Simulation summary

Within DFT (PBEsol), a neutral niobium vacancy defect in rhombohedral ordered LiTa₀.₅Nb₀.₅O₃ in R3, rhombohedral (40 atoms per supercell) is found to have a mean outward displacement of first-shell atoms from the defect site of 0.314 angstrom and a maximum host-atom displacement of 0.516 angstrom.

Within DFT (PBE), the (010) surface of CSi2N4 in P21/m (5.5 Å film) is found to have a valence band maximum below the vacuum level of 6.00 eV.

Within PET-OMAD-S (machine-learned potential), substitutional iodine on the selenium site in trigonal TaPt₂S₄Se₂ in P-3m1, trigonal (substitution level 1/8) (remark: doubtful: it includes the strain energy of another functional's geometry) is found to have a substitution energy E_sub of 0.78 eV.

monoclinic ordered SbGaSe₂Te₀.₅S₀.₅ in Pm, monoclinic was studied in DFT (PBE), where its D(E) averaged from about 0.4 eV below to about 0.4 eV above E_F equals 0.235 states/eV per atom.

Substitutional oxygen on the carbon site in rhombohedral ordered Hf₀.₅Zr₀.₅C in R-3m, rhombohedral (substitution level 1/14) was studied in DFT-LDA, where its D(E) averaged from about 0.4 eV below to about 0.4 eV above E_F equals 0.161 states/eV per atom.

Within rSCAN, cubic CaZn₃F₈ in Pm-3m, cubic is found to have a hole conductivity effective mass (directional harmonic mean) of 2.139 mₑ.

Within DFT (PBE), the neutral fluorine interstitial in rutile SnO₂ in P4₂/mnm, tetragonal (24 atoms per supercell) is found to have a maximum host-atom displacement of 0.363 angstrom.

Substitutional bromine on the tellurium site (next to 3 W) in hexagonal WTiTe₄ in P-6m2, hexagonal (substitution level 1/16) was studied in DFT-LDA (remark: doubtful: it includes the strain energy of another functional's geometry), where its substitution energy E_sub equals -0.36 eV.

Substitutional zirconium on the titanium site in monoclinic ordered Hf₀.₅Ti₀.₅GaAs in C2, monoclinic (substitution level 1/6) was studied in r2SCAN meta-GGA (remark: doubtful: it includes the strain energy of another functional's geometry), where its substitution energy E_sub equals -0.54 eV.

The (010) surface plane of monoclinic ordered In₀.₂₅Ga₀.₂₅Al₀.₅Sb in Cm, monoclinic (slab thickness = 4.4 Å) was studied in DFT (PBEsol), where its EA equals 3.81 eV.

Within DFT (PBE), a neutral sulfur vacancy defect (site 2 of 2) in rhombohedral ordered PbS₀.₅Se₀.₂₅Te₀.₂₅ in R3m, rhombohedral (32-atom supercell at -2% equibiaxial strain parallel to (0001), pure elements as reservoirs) is found to have an E_f of 2.12 eV.

Within DFT (PBE), GaAlN2 in Pmc21 is found to have a lattice constant a of 3.173 angstrom, a b-axis length of 5.487 angstrom and a unit-cell parameter c of 5.143 angstrom.

A neutral V vacancy in V2AlO4 in I41/amd (28-atom cell) was studied in DFT (PBE), where its D(E) averaged from about 0.4 eV below to about 0.4 eV above E_F equals 0.491 states/eV per atom, its degree of spin polarisation around E_F equals 21.41 %, its total spin moment m_s of the cell equals 1.575 μB and its maximum local spin moment equals 1.590 μB.

Within GLLB-SC, tetragonal Na₄OBr₂ in I4/mmm, tetragonal is found to have a theoretical min. direct gap of 5.885 eV.

Within DFT (PBEsol), neutral sulfur on the tungsten site (next to 5 S and 1 Se) in a sheet of W₂MoS₅Se (27 atoms per supercell) (remark: doubtful) is found to have an EA of 4.87 eV.

Within r2SCAN+D3(BJ), the (100) surface plane of monoclinic NaScZn₄N₄ in P2/m, monoclinic (slab thickness = 17.3 Å) is found to have a theoretical min. direct gap of 1.199 eV.

A thin (11-20)-oriented layer of InGaNAs (around 8 Å in thickness, indices relative to the ordered structure's axes) was studied in PBE+D3(BJ), where its EA equals 4.56 eV.

The (010) surface plane of monoclinic AuAlS₃ in Cc, monoclinic (slab thickness = 16.9 Å) was studied in DFT (PBE) (remark: doubtful: it includes the strain energy of another functional's geometry), where its surface formation energy equals 0.26 J/m².

Within PET-OMat-S (machine-learned potential), rhombohedral Ga₂SbBi in R3m, rhombohedral is found to have a volume of 31.9 Å^3/atom.

Within r2SCAN+rVV10, a sheet of InSe in R3m (1 layer) (remark: doubtful: it includes the strain energy of another functional's geometry) is found to have a formation enthalpy of -0.60 eV/atom.

Within PBE+D3(BJ), an atomically thin sheet of bulk Janus 3R-MoSSe (3-layer) (remark: doubtful) is found to have an EA of 3.60 eV.

Within DFT (PBEsol), tetragonal ordered ReW₀.₅Mo₀.₅O₆ in P4mm, tetragonal (remark: doubtful) is found to have a mean nearest-neighbour (NN) spacing of 1.833 angstrom.

A neutral zirconium vacancy defect in orthorhombic ZrTa₂C₃ in Pmmn, orthorhombic (pure-element reservoirs, 24-atom supercell) was studied in r2SCAN meta-GGA (remark: doubtful: it includes the strain energy of another functional's geometry), where its E_f equals 6.24 eV.

A thin (11-20)-oriented layer of HfSiC₂ (approximately 10 Å thick, indexed in the ordered unit cell, with V on the outermost Hf sites) was studied in r2SCAN meta-GGA, where its valence band maximum below the vacuum level equals 4.75 eV.

Within DFT-LDA, rhombohedral ordered YSc₀.₅Al₀.₅N₂ in R-3m, rhombohedral is found to have a lattice constant a of 3.225 angstrom and a unit-cell parameter c of 31.24 angstrom.

Substitutional copper on the manganese site in orthorhombic MnFeNi₂ in Pmmm, orthorhombic (substitution level 1/8) was studied in DFT (PBEsol), where its D(E) averaged from about 0.4 eV below to about 0.4 eV above E_F equals 0.982 states/eV per atom, its degree of spin polarisation around E_F equals 4.66 %, its total spin moment m_s of the cell equals 4.507 μB and its maximum local spin moment equals 2.850 μB.

Within r2SCAN meta-GGA, Si substituting for Ga (site 1 of 2) in In3Ga2Sb5 in Cm (1 in 6) is found to have a lattice constant a of 14.94 angstrom, a b-axis length of 4.537 angstrom, a unit-cell parameter c of 11.08 angstrom, a ⟨d_NN⟩ (dopant site, 4-fold coordination) of 2.652 angstrom and a change in average atomic volume of 0.563 %.

Within PBE+U, tetragonal Sr₂FePtO₆ in P4/mmm, tetragonal is found to have a net spin moment of 0.53 Bohr magnetons per atom.

The (11-20) surface plane of rhombohedral ordered AlP₀.₄As₀.₆ in R3m, rhombohedral (slab thickness = 8.0 Å) was studied in PBE+D3(BJ), where its theoretical min. direct gap equals 1.479 eV.

A sheet of SnGeSe2 in P21/m (3 layers) was studied in SCAN, where its hole conductivity effective mass (directional harmonic mean) equals 0.253 mₑ.

Within r2SCAN meta-GGA, a neutral antimony vacancy defect in rhombohedral GeSb₂Te₄ in R-3m, rhombohedral (28 atoms per supercell) is found to have a mean outward displacement of first-shell atoms from the defect site of -0.152 angstrom and a maximum host-atom displacement of 0.276 angstrom.

A neutral fluorine vacancy defect (site 1 of 3) in orthorhombic ordered Mg₀.₂₅Zn₀.₇₅F₂ in Immm, orthorhombic (pure-element reservoirs, 36-atom supercell) was studied in SevenNet-0 (machine-learned potential), where its E_f equals 4.39 eV.